Calculated properties

MACE-MPA-0+D3(BJ) (machine-learned potential) predicts that a neutral sulfur monovacancy (VS) (site 2 of 2) in Ga8TeSe5S2 in P3m1, trigonal (pure-element reservoirs, 48-atom supercell) (remark: doubtful) has a formation energy of 3.1 eV.
r2SCAN meta-GGA predicts that a neutral native carbon interstitial (C_i) in Ti2TaC2Si in P-3m1, trigonal (pure-element reservoirs, 48-atom supercell) has a formation energy of 0.6 eV.
HSE06 hybrid DFT predicts that neutral interstitial oxygen (O_i) in La4Ca2As3N2 in I4/mmm, tetragonal (pure-element reservoirs, 33-atom supercell) (remark: doubtful: it includes the strain energy of another functional's geometry) has a formation energy of -3.1 eV.
r2SCAN meta-GGA predicts that a neutral tellurium monovacancy (VTe) (site 2 of 2) in Mo3NbSe6Te2 in P3m1, trigonal (pure-element reservoirs, 36-atom supercell) (remark: doubtful: it includes the strain energy of another functional's geometry) has a formation energy of 2.2 eV.